Calculated properties

Q: What does transition-state theory on optB88-vdW//r2SCAN+rVV10 give for the reaction HfCl4 → HfCl3* + Cl* at a full inhibitor layer of pinacolborane (bound by HBpin + H* → BC6H12O2* + H2; 3.3 per nm²), less one molecule per cell, on amorphous HfO2 with 6.7 OH per nm² (1.19 nm² cell, gas at 10 Pa) (remark: not checked against measurements; from a constrained structure, not a true saddle; one patch of a glass that a learned potential made; the product can fall back, so it assumes a further step that takes 1 s; the top may be a constrained point on the way into the layer; with estimated vibrations)?
A: The log10 of the site-normalized net reaction rate in s⁻¹ at 150 °C, with competing channels neglected is -0.6, the log10 of the site-normalized net reaction rate in s⁻¹ at 250 °C, with competing channels neglected is -3.1 and the log10 of the site-normalized net reaction rate in s⁻¹ at 350 °C, with competing channels neglected is -4.7.